First-principles data

Task: estimate the DFT (PBEsol) result for Sr5AsP7 (Cm).
Answer: atomic volume 25.4 Å3/atom

Task: estimate the DFT (r2SCAN) result for Zr₂TaNbGe₂ (Immm).
Answer: atomic volume 18.6 Å3/atom